| Formula | Space group | Case | Theory | Volume [Å³/atom] |
|---|---|---|---|---|
| Zr$_{3}$AlO | Cmcm, No. 63 | +1.5% (001) biaxial strain | SevenNet-l3i5 (machine-learned potential) | 18.2 |
| TaAg$_{6}$Al$_{5}$ | Cmmm, No. 65 | - | GGA-PBEsol | 16.4 |